{"formula": "wurtzite GaN with Be on 12.5% of the cation sites and Ti on 12.5% of the cation sites", "case": "stress-free, one quasi-random Ga36Be6Ti6N48 cell, uniform polarization reversal through the layered hexagonal structure", "xc": "r2SCAN+rVV10", "average anion displacement relative to the cations [Å]": 1.229, "average effective charge carried by an anion during switching [e]": -2.98}
{"formula": "polar o-HfO2 with 6.25% of the cations replaced by Y and 1.56% of the O sites left vacant as compensation", "case": "(001) epitaxial film, biaxial strain of -3%, alloy modelled by one Hf30Y2O63 SQS, spatially uniform switching by oxygen transit through the metal planes, via Pbcm", "xc": "r2SCAN+rVV10", "average anion displacement relative to the cations [Å]": 0.694, "average effective charge carried by an anion during switching [e]": -1.95}